[PET-MAD-S 1.6 (machine-learned potential)] Ag2 Bi2 F4 S1 Se1 in No. 38 (remark: doubtful: the cell and its end members may not have kept one structure): mixing energy relative to AgBiSF2 and AgBiSeF2 in the Cmcm structure = 0.995 meV per atom